Calculations on BaCaN (No. 160) with DFT-r2SCAN yield a mass per unit volume of 3.64 g cm⁻³, an E_compound − E_competing phases of 53 meV atom⁻¹, a cohesion energy of 3.66 eV/atom and a Fermi-level density of states of 0.33 per eV per atom.